Simulation summary

Q: What does ωB97X-D3(BJ) give for the gas-phase reaction of Si(CH3)3(N(CH3)2) with PH3 giving CH3N(CH3)Si(CH3)2PH2 and CH4?
A: The molar activation entropy from infinitely separated reactants along the singlet reaction path at 1 bar and 298 K is -171.7 J/(mol K) and the zero-point energy of the singlet transition state relative to the separated reactants is 4.3 kJ/mol.

Q: What does ωB97X-D3(BJ) give for gas-phase abstraction from Zn(CH3)2 by atomic chlorine to form Zn(CH2)(CH3) and HCl?
A: The ΔS‡(298 K, 1 bar) relative to separated reactants on the doublet surface is -96.5 J/(mol K) and the zero-point energy correction to the activation enthalpy from separated reactants (doublet pathway) is -17.3 kJ/mol.

Task: estimate the PBE0-D3(BJ) result for the gas-phase reaction InH2(SiH3) → InH + SiH4 (remark: not checked against measurements).
Answer: one-step entropy change on activation at 298 K and 1 bar -20 J/(mol K)

Q: What does ωB97X-D3(BJ) give for the gas-phase ligand-exchange reaction GeH2(CH2CH3)2 + Zn(C2H5)2 → GeH(CH2CH3)3 + ZnH(C2H5)?
A: The molar activation entropy from infinitely separated reactants along the singlet reaction path at 1 bar and 298 K is -197.5 J/(mol K) and the zero-point energy of the singlet transition state relative to the separated reactants is 1.8 kJ/mol.

Q: What does ωB97X-D3(BJ) give for the protonolysis reaction HfCl2I2(g) + HI(g) → HfClI3(g) + HCl(g)?
A: The molar activation entropy from infinitely separated reactants along the singlet reaction path at 1 bar and 298 K is -143.6 J/(mol K) and the zero-point energy of the singlet transition state relative to the separated reactants is -3.0 kJ/mol.

Task: estimate the ωB97X-D3(BJ) result for the gas-phase reaction HfCpCl3 + Si(OH)(OSiH3)3 → Hf(OH)Cl3 + Si(OSiH3)3(cyclo[CHCHCHCHCH]) (second reactant: a molecular model of a lone silanol; surface modeled: silica) (remark: another of the model's groups binds in the highest saddle, which may lie too low).
Answer: molar activation entropy from infinitely separated reactants along the singlet reaction path at 1 bar and 298 K -265.2 J/(mol K) and zero-point energy of the singlet transition state relative to the separated reactants 4.7 kJ/mol

Q: What does ωB97X-D3(BJ) give for the formation of SiH3N(CH2)(CH3) and CHF3 from SiH3N(CH3)2 and CF3 via gas-phase abstraction?
A: The ΔS‡(298 K, 1 bar) relative to separated reactants on the doublet surface is -145.2 J/(mol K) and the zero-point energy correction to the activation enthalpy from separated reactants (doublet pathway) is -10.7 kJ/mol.

Q: What does ωB97X-D3(BJ) give for the gas-phase ligand-exchange reaction Nb(CH3)3Cl2 + SiH3N(CH3)2 → Nb(N(CH3)2)(CH3)2Cl2 + SiH3CH3?
A: The molar activation entropy from infinitely separated reactants along the singlet reaction path at 1 bar and 298 K is -241.0 J/(mol K) and the zero-point energy of the singlet transition state relative to the separated reactants is 20.7 kJ/mol.

Q: What does ωB97X-D3(BJ) give for the gas-phase abstraction Sc(MeCp)3 + OH → Sc(cyclo[C(CH2)CHCHCHCH])(MeCp)2 + H2O?
A: The ΔS‡(298 K, 1 bar) relative to separated reactants on the doublet surface is -156.2 J/(mol K) and the zero-point energy correction to the activation enthalpy from separated reactants (doublet pathway) is -3.3 kJ/mol.

Q: What does ωB97X-D3(BJ) give for the reaction of WO2Cl2 with SiHCl3 to form WO2(SiCl3)Cl and HCl in the gas phase?
A: The molar activation entropy from infinitely separated reactants along the singlet reaction path at 1 bar and 298 K is -160.0 J/(mol K) and the zero-point energy of the singlet transition state relative to the separated reactants is -7.0 kJ/mol.

Q: What does ωB97X-D3(BJ) give for the gas-phase ligand exchange Rh(Me-amd)(CO)2 + GeH4 → RhH(CO)2 + GeH3N(C(CH3)(NCH3))(CH3) (Me-amd: N,N'-dimethylacetamidinate)?
A: The molar activation entropy from infinitely separated reactants along the singlet reaction path at 1 bar and 298 K is -155.9 J/(mol K) and the zero-point energy of the singlet transition state relative to the separated reactants is 6.5 kJ/mol.

Task: estimate the PBE0-D3(BJ) result for the gas-phase reaction Al(N(CH3)2)2(Me-amd) → Al(CH3NC(CH2)NCH3)(N(CH3)2) + HN(CH3)2 (Me-amd: N,N'-dimethylacetamidinate) (remark: the same calculation in ωB97M-V missed its lab check on main-group barriers; the saddle lies below the separated products).
Answer: activation entropy of an individual reaction step at 298 K and 1 bar -43 J/(mol K)